compound; case; theory; remark; net growth per cycle (GPC) of Mo at 400 °C [atoms/nm²]; net growth per cycle (GPC) of Si at 400 °C [atoms/nm²]
MoSi2 deposited by thermal ALD (MoI4 pulse, then SiCl4 pulse, then H2 pulse) on Mo/Si-terminated tetragonal MoSi2(110); doses: 10 Pa for 2 s then 100 Pa for 10 s then 100 Pa for 10 s, with 5 s purges; a mean-field microkinetic model on optB88-vdW//rev-vdW-DF2 (worse than guessing on published processes); "this model missed its lab check; growth from the precursor alone may be false; unlimited, CVD-like growth from an endless supply of gas, off the film's composition"; 2.6; 0.26